S_O substitutional defect near the interface of amorphous HfO2 on 1L MoS2, a-HfO2 side, 1.2 Å from interface 1, site with 3 Hf nearest neighbors by HSE06+D3(BJ) (remark: one site in one model; this method missed its lab check) → isotropic S-33 hyperfine coupling of the atom with the most spin (charge state +5) 58.5 MHz
an O vacancy with added S near the interface of amorphous HfO2 on amorphous In3GaZn2O8, 0.1 Å into the amorphous HfO2 from interface 1 by HSE06 (remark: one site in one model; the defect moves or rebonds away from this site; this method missed its lab check) → isotropic S-33 hyperfine coupling of the atom with the most spin (charge state +5) 28.0 MHz